We ran rev-vdW-DF2 on Ti3CuAl2 [P2/m] and found that its N(E) within ~0.4 eV of E$_{F}$ is 0.967 states/eV per atom. When trigonal SnPd$_{3}$Mg$_{2}$(10-10) [P-3m1] (7.8-Å-thick slab) is calculated with PBEsol, the theoretical band gap is 0.00 eV. We ran GAM on Cu3Au-type Ni$_{3}$Mn and found that its N(E) within ~0.4 eV of E$_{F}$ is 0.999 states/eV per atom, its DOS spin polarization near E$_{F}$ is -45.95 % and its largest atomic spin magnetic moment is 3.594 μB. In experiments on Ni3Mn (Pm-3m), the ordered moment is 3.15 μB (for Mn, atomically ordered alloy, approximate value). We ran PBEsol on $\mathrm{Au_{i}}^{0}$ in tetragonal Al$_{7}$AuSr$_{2}$ [P4mm] (40 atoms/cell) and found that its N(E) within ~0.4 eV of E$_{F}$ is 0.317 states/eV per atom. When $\mathrm{Au_{i}}^{0}$ in rhombohedral SnAuMg$_{4}$ [R-3m] (24-atom supercell, elemental reference states) is calculated with rMS-RPBEl (remark: doubtful: it includes the strain energy of another functional's geometry), the formation energy E$_{f}$ is -1.00 eV. When tetragonal Ir$_{5}$MoV$_{4}$(101) [P4/mmm] (10.8-Å-thick slab) is calculated with r2SCAN, the N(E) within ~0.2 eV of E$_{F}$ is 0.848 states/eV per atom. When orthorhombic Al$_{2}$InAs$_{3}$(100) [Pmn2$_{1}$] (6.2-Å-thick slab) is calculated with r2SCAN+D3(BJ)-ATM, the electron affinity is 4.72 eV. We ran LDA on Sb substituting for Se in KNa4CuO2Se [P4/mmm] (1 in 4) (remark: doubtful) and found that its total spin moment per cell is 0.321 μB and its largest atomic spin magnetic moment is 0.086 μB. When $\mathrm{V_{Mg}}^{0}$ (site 3 of 3) in monoclinic Zn$_{2}$CdMg$_{3}$Se$_{6}$ [Cm] (36 atoms/cell) is calculated with r2SCAN, the theoretical largest eigenvalue gap in the neighborhood of the Fermi level is 1.908 eV and the theoretical energy separation between the highest filled and lowest empty states is 0.000 eV. We ran HISS+SOC on the (110) surface of Cs2TiF6 [Fm-3m] (6.4 Å film) and found that its theoretical band gap is 8.39 eV. We ran PBEsol on $\mathrm{V_{Ta}}^{0}$ (15-fold site) in hexagonal Rh$_{3}$Ta$_{4}$ [P6/mmm] (28 atoms/cell) and found that its N(E) within ~0.4 eV of E$_{F}$ is 0.730 states/eV per atom. When rhombohedral AlInO$_{3}$(11-20) [R3c] (10.3-Å-thick slab) is calculated with r2SCAN+D3(BJ)-ATM, the electron affinity is 4.34 eV. We ran PBEsol on Cu substituting for Zn (next to 4 Ca and 4 Sr) in SrCa3Zn2 [P4mm] (1 in 8) and found that its substitution energy is 0.49 eV. We ran PBEsol+DMFT on monoclinic AgCuCr$_{2}$SbS$_{6}$ [C2] and found that its largest screened d-shell local moment in the paramagnetic phase is 2.946 μB and its largest instantaneous d-shell magnetic moment is 3.194 μB. When tetragonal CuNi$_{2}$Ti [P4/mmm] is calculated with MACE-MPA-0 (machine-learned potential), the V/N is 12.5 Å^3/atom. When Fe2Co [P-3m1] is calculated with r2SCAN, the V/N is 11.4 Å^3/atom. We ran r2SCAN on a neutral Cu vacancy in ScCu2Al3 [P6/mmm] (36-atom cell) and found that its average displacement of first-nearest-neighbor atoms away from the defect site is -0.085 Å and its maximum host-atom displacement is 0.100 Å. We ran PBEsol on monoclinic Au$_{6}$Pd$_{2}$Ta [C2/m] and found that its formation energy from the elements is -0.15 eV per atom. We ran HSE06 on $\mathrm{Hg_{Ga}}$ in MAX-phase GaV$_{2}$C (1 in every 8 substituted) and found that its substitution energy is 1.22 eV. When $\mathrm{Mo_{Ta}}^{0}$ in tetragonal Rh$_{9}$MoTa$_{2}$ [P4/mmm] (48 atoms/cell) is calculated with HSE03, the N(E) within ~0.4 eV of E$_{F}$ is 0.501 states/eV per atom. When rhombohedral Ni$_{2}$Co$_{2}$Fe$_{3}$(11-20) [R3m] (4.9-Å-thick slab) is calculated with PBEsol, the E$_{vac}$ − E$_{F}$ is 4.37 eV. When La3Ni3Au3Sn5Sb [P2] (far pair) is calculated with r2SCAN, the N(E) within ~0.4 eV of E$_{F}$ is 0.398 states/eV per atom. We ran r2SCAN on tetragonal Au$_{2}$Sr$_{4}$BaO$_{8}$ [I4/mmm] and found that its theoretical band gap is 1.75 eV. When orthorhombic In$_{2}$AsSb(110) [Pmc2$_{1}$] (15.4-Å-thick slab) is calculated with r2SCAN, the γ$_{surf}$ is 0.45 J/m2.